1. hexagonal cadmium(II) selenide in P6_3mc, Ga_Cd at the (0001) I2 stacking fault, charge +1: HSE06 on r²SCAN geometries (VASP) (remark: not checked against measurements; uncertain by about 0.01 eV from the potential step across the fault) segregation energy (on the site nearest the fault plane, negative if bound, from the side of the polar fault on which the guest's energy is lower) 0.022 eV, segregation energy (on the lowest site near the fault, negative if bound, from the side of the polar fault on which the guest's energy is lower) -0.005 eV
2. cubic carbon in Fd-3m, N_C at the (111) intrinsic stacking fault, charge +1: PBEsol on rescaled r²SCAN geometries (VASP) (remark: not checked against measurements) segregation energy (on the site nearest the fault plane, negative if bound) 0.023 eV, segregation energy (on the lowest site near the fault, negative if bound) 0.009 eV
3. substitutional Ta at the Si site 2.1 Å below the Sc-terminated ScSi(010) surface, axes c < a < b, Ta relaxes off the site: BEEF-vdW on rescaled rev-vdW-DF2 geometries (remark: the same calculation in rev-vdW-DF2 missed its lab check on pure metals; a host atom moved far off its site; reference state: run without spin, though it may be magnetic) segregation energy (from the like site 5.4 Å deep, negative if this site is favored) -0.61 eV
4. Ir in place of one Si atom in the top plane of the Si-terminated IrSi(011) surface, axes b < a < c: RPBE on rescaled rev-vdW-DF2 geometries (remark: the same calculation in rev-vdW-DF2 missed its lab check on pure metals; reference state: a whole plane shifted sideways, so it may depend on the slab's size) segregation energy (from the like site 4.5 Å deep, negative if this site is favored) -0.58 eV